Q: What does r²SCAN+rVV10 give for Ba2GaBiSb [Pmmn]?
A: The calculated fundamental gap including spin–orbit effects is 0.00 eV.

Q: What does r²SCAN+rVV10 give for orthorhombic KNaMnS₃ [Cmcm]?
A: The formation enthalpy is -1.04 eV per atom.